optB86b-vdW on r2SCAN geometries predicts that vacancy-mediated Zn diffusion in Re [P63/mmc] (substituting for Re, as a complex with a vacant Re site) (remark: not checked against measurements) has an activation energy for migration in three dimensions of 1.78 eV, an energy of the highest solute–vacancy exchange transition state above the lowest-energy solute–vacancy pair of 1.19 eV and an impurity–vacancy binding energy (positive if attractive) of 0.21 eV.
PBEsol gives the In–vacancy pair moving on the Ag sublattice in fcc Ag (path: the lowest for long-range travel) a migration barrier of 0.74 eV.
r2SCAN gives Mo migration by the interstitial mechanism in ZrSiO4 [I41/amd] (path: the lowest for long-range travel along one line, charge +2) (remark: not checked against measurements) a migration barrier of 1.08 eV and a pressure derivative of the migration barrier, dE_m/dP of 2.9 Å³.
PBEsol predicts that diffusion of the interstitial C along the Σ3 (112)[1-10] symmetric tilt grain boundary in CsCl-type RhAl (remark: not checked against measurements) has a barrier height for diffusive migration along [1-10] of 1.56 eV, a barrier height for diffusive migration along [11-1] of 1.58 eV, a lowest-direction migration energy relative to bulk of 1.03 eV and a migration barrier in the easiest direction minus the bulk's, plus the segregation energy of -0.88 eV.